Formula & Symmetry & Case & Functional & Remark & Isotropic ¹⁷⁷Hf hyperfine coupling a [MHz] & Axial ¹⁷⁷Hf hyperfine coupling b (A∥ = a + 2b) [MHz] \\
\hline
polar orthorhombic HfO2 & Pca2_1, orthorhombic & complex formed by an Al dopant on a Hf site and an Y dopant on a Hf site, charge -1, spin 1/2, about C1 symmetry, nucleus: Hf with 7 O at 2.02 to 2.29 Å, 2.29 Å from the atom with the most spin & r2SCAN on HSE06 geometries & this charge is never the stable one; the electron may be partly the host's own; the isotropic part lacks core polarization & -9.39 & -0.26 \\